Computed values

| compound | case | functional | result |
|---|---|---|---|
| free pair of neutral arsenic and krypton atoms | lowest state identified, negative values mean the krypton end is negative | scalar-relativistic r2SCAN | dipole moment (0.3 Å apart) 1.72 D; dipole moment (0.35 Å apart) 1.68 D; dipole moment (0.4 Å apart) -0.60 D; dipole moment (0.45 Å apart) 1.30 D; dipole moment (0.5 Å apart) 1.37 D; dipole moment (0.6 Å apart) 2.22 D |
| gaseous WO(SiH3)(OH)Cl2 | - | ωB97X-D3(BJ) | dipole moment 2.57 D |